Simulation summary

Compound & Space group & Method & Real part of the relative permittivity at 633 nm & Imaginary part of the relative permittivity at 633 nm \\
\hline
Ba$_3$Al$_5$ & P6$_3$/mmc & DFT-r2SCAN & 2.5 & 20 \\
BaIr$_2$In$_9$ & P6/mmm & DFT-r2SCAN & -6.4 & 29 \\
HfPd$_4$Zn$_3$ & Pmma & DFT-r2SCAN & -3.3 & 14 \\
ZrNi$_2$Ga$_5$ & I4/mmm & DFT-r2SCAN & 1.8 & 27 \\
MgPt$_6$Zn & P4/mmm & DFT-r2SCAN & -6.8 & 24 \\
Ta$_3$NiAl$_2$N & Fd$\bar{3}$m & DFT-r2SCAN & 2.5 & 22 \\
Ca$_2$Zn$_6$In & P$\bar{3}$m1 & DFT-r2SCAN & -19 & 16 \\
Ca$_2$PdAu$_3$Ga$_4$ & P$\bar{4}$m2 & DFT-r2SCAN & -15 & 15 \\
YAgAs$_2$ & Pnma & DFT-r2SCAN & 12 & 19 \\
Sr$_2$Pt$_4$AgIn$_3$ & P$\bar{4}$m2 & DFT-r2SCAN & -5.9 & 13 \\
CaMg$_4$ & Immm & DFT-r2SCAN & -20 & 15 \\
Ca$_2$SbO$_2$Se$_2$ & C2/m & DFT-r2SCAN & 9.2 & 2.0 \\